Simulation summary

| crystal | symmetry | method | result |
|---|---|---|---|
| K2CaMgSb2 | P-4m2 | r2SCAN+rVV10 shifted to the HSE06 gap | calculated onset above band gap 0.07 eV; onset of direct absorption at 10 per μm 2.69 eV; direct absorption at 589 nm 1.3 per μm; efficiency of an ideal solar cell 0.5 μm thick by direct absorption 20.3 % |
| Sr$_2$Ni$_2$Au | Immm | r²SCAN | interband ε2 (0.5 eV) 56; interband ε2 (0.75 eV) 34; interband ε2 (1 eV) 23; interband ε2 (1.25 eV) 23; interband ε2 (1.5 eV) 16; interband ε2 (2 eV) 15 |
| CsAsH$_2$ | Pmmn | r2SCAN+rVV10 | electron density of states mass 1.2 m_e; effective density of conduction states at 300 K 3.3e+19 per cm³; distance to the next conduction band 0.00 eV; hole mass 0.72 m_e; hole density of states mass 0.88 m_e; effective density of valence states at 300 K 2.1e+19 per cm³ |
| Rh$_4$Zn$_3$Ga | P4/mmm | r²SCAN | plasma frequency 6.49 eV; rms Fermi velocity 7.74 ×10⁵ m/s; resistivity times mean free path 9.41 ×10⁻¹⁶ Ω m²; lowest plasma frequency 6.48 eV; highest plasma frequency 6.49 eV; resistivity times mean free path along best axis 9.30 ×10⁻¹⁶ Ω m² |
| MnPd$_4$Au$_3$ | I4/mmm | r²SCAN | elastic constant (C11) 203 GPa; elastic constant (C12) 126 GPa; elastic constant (C13) 153 GPa; elastic constant (C33) 196 GPa; elastic constant (C44) 77.4 GPa; elastic constant (C66) 46.4 GPa |
| MgHfRhGa | F-43m | r²SCAN | energy of formation -0.56 eV per atom |
| Au$_3$In$_2$ | P-3m1 | r²SCAN | electrons per atom (filled shells, Au 5d) 9.6; band centre from the Fermi level (filled shells, Au 5d) -4.83 eV; electrons per atom (filled shells, In 5s) 1.3; band centre from the Fermi level (filled shells, In 5s) -5.83 eV; electrons per atom (filled shells, In 5p) 2.2; band centre from the Fermi level (filled shells, In 5p) -3.78 eV |
| La$_8$CuAu$_2$ | C2/m | r²SCAN | interband ε2 (3 eV) 8.1; interband ε2 (5 eV) 5.0 |